According to rev-vdW-DF2, the band of the umbrella of CH3 bonded to C (mixed with the wag of CH2 bonded to C and N; one mode per cell) at the reacting site after the step O-H* + (O)2Hf(NEtMe)2* → (O)3Hf(NEtMe)* + HNEtMe (earlier: Hf(NEtMe)4 binds at O-H and loses NEtMe as HNEtMe, then the grafted group loses NEtMe as HNEtMe to another O-H) on amorphous SiO2 with 4.1 OH/nm² (slab model with a cell area of 1.5 nm²) (remark: not checked against measurements; one small patch, and a learned potential made the glass; the product may have lower forms) has an I_IR per cell (E ⊥ surface) of 3.8 km/mol.

According to PBEsol, the band of the symmetric C-H stretch of CH3 bonded to N (the higher in wavenumber of 2 such; 3 modes per cell) at the reacting site after the step N-H* + Hf(NMe2)4 → N-Hf(NMe2)3* + HNMe2 on β-Si3N4(10-10) with NH2 and NH coverages of 4.5 and 4.5 nm⁻² (slab model with a cell area of 1.3 nm²) (remark: not checked against measurements; the product may have lower forms; rough, from few k-points) has a total in-plane IR intensity per cell (both components added) of 310 km/mol.